Formula & Symmetry & Case & Theory & Remark & ΔE_f [eV] \\
\hline
ordered W0.5Mo0.5Te2 & P-6m2 & neutral molybdenum interstitial (Mo_{i}), pure-element reservoirs, 24-atom supercell & optB88-vdW & doubtful: it includes the strain energy of another functional's geometry & 3.07 \\
Al5P2As3 & R3m & neutral As-on-P antisite (site 1 of 2), 40-atom cell, from the pure elements & DFT (PBE) & - & 0.26 \\